DFT results

PET-OMat-S (machine-learned potential) predicts that intermetallic TiIr2Ga in I4/mmm has a bulk modulus of 226 GPa.

DFT-PBEsol gives ordered Sn0.4Ge0.6S0.4Te0.6 in Cm a bulk modulus of 43 GPa.

PET-OMAD-S (machine-learned potential) gives intermetallic Ti2MoAl5 in Pmmm a bulk modulus of 121 GPa.

PET-OMAD-S (machine-learned potential) predicts that intermetallic LaY3 in Pm-3m has a bulk modulus of 33 GPa.

DFT-PBEsol predicts that intermetallic Mg2AuAl3 in R-3m has a bulk modulus of 78 GPa.

DFT-PBEsol predicts that InAl4P5 in R3m has a bulk modulus of 82 GPa.

DFT (LDA) predicts that the tin lead silicide SnPbSi in Imm2 has a bulk modulus of 51 GPa.

DFT-PBEsol predicts that intermetallic Zr2AuAg in Pmm2 has a bulk modulus of 129 GPa.